Simulation summary

Calculations on holmium oxybromide [R3̄m] with r2SCAN+rVV10 yield a formation enthalpy of -3.30 eV per atom.
Calculations on NiSc₂O₅ [C2/m] with r2SCAN+U yield a V/N of 11.3 Å³/atom.
Calculations on Y₂Mn₃Ge [R3̄m] with DFT (r2SCAN) yield a G of 49 GPa and an elastic modulus (E) of 118 GPa.
With r2SCAN+U+rVV10, we obtain for AuVCl6 [P-1] a V/N of 25.2 Å³/atom.
With DFT (r2SCAN), we obtain for Ca₃Hf₂O₇ [Cmc2₁] a V/N of 13.3 Å³/atom.
With DFT (r2SCAN), we obtain for RuSi3 [Cmce] a calculated band gap of 0.00 eV.
With DFT (r2SCAN), we obtain for PtAu₂ZrO₅ [P4mm] a formation enthalpy of -1.12 eV per atom.
With DFT (r2SCAN), we obtain for Sr2La3Ti2V2N10 [I4/mmm] a formation enthalpy of -1.56 eV per atom.
Calculations on GaAlN₂ [P3m1] with hybrid DFT (HSE06) yield a calculated band gap of 4.21 eV.
Calculations on Ni₂Sc₂Te₅ [P4/mmm] with r2SCAN+rVV10 yield a theoretical density of 6.62 g/cm³, a decomposition energy (negative if stable) of 258 meV per atom, an E_coh per atom of 4.05 eV per atom and a density of states at the Fermi energy of 0.33 per eV per atom.
With r2SCAN+U, we obtain for Lu₂NiO₅ [C2/m] a V/N of 11.9 Å³/atom.
Calculations on MnGaAlTe3Se [Pmn21] with r2SCAN+rVV10 yield a formation enthalpy of -0.57 eV per atom.
With DFT (r2SCAN), we obtain for TaCo₄Ge₄ [C2/m] a net magnetization of 0.00 μB per atom.
With r2SCAN+rVV10, we obtain for Ti₂MoAs₅ [Cm] a V/N of 17.5 Å³/atom.
With DFT (r2SCAN), we obtain for ScSiTe3 [R-3] a formation enthalpy of -0.81 eV per atom.
Calculations on WRe₃C₄ [P6̄m2] with DFT (r2SCAN) yield a V/N of 10.1 Å³/atom.
Calculations on Cu₃SnS₈ [R3̄] with r2SCAN+rVV10 yield a net magnetization of 0.00 μB per atom.
With r2SCAN+rVV10, we obtain for Ag₂InAs [P6₃/mmc] a formation enthalpy of 0.12 eV per atom.
With DFT (r2SCAN), we obtain for Cd₂Ti₄N₃ [R3̄m] a net magnetization of 0.00 μB per atom.
With DFT (r2SCAN), we obtain for Mn₅FeCo₄ [P4/mmm] a bulk elastic modulus of 170 GPa.
Calculations on TiWFe₃Be [P6₃mc] with DFT (PBEsol) (remark: the magnetic order is undecided) yield a largest site-resolved magnetic moment of 1.32 μ_B, a magnetization of 0.00 T, an unsigned degree of spin polarisation at E_F of 0.00 % and an energy gain of the FM state over the most stable alternative spin configuration of -2 meV per magnetic atom.
With r2SCAN+U, we obtain for PtAu₂CrO₆ [P2₁/c] a theoretical density of 9.57 g/cm³, a decomposition energy (negative if stable) of 29 meV per atom and a density of states at the Fermi energy of 0.26 per eV per atom.
With r2SCAN+U+rVV10, we obtain for MnFe₆In₄GaO₁₈ [Pnnm] a bulk elastic modulus of 192 GPa.
Calculations on V₃Te₂Se [Cmcm] with r2SCAN+rVV10 yield a V/N of 21.2 Å³/atom.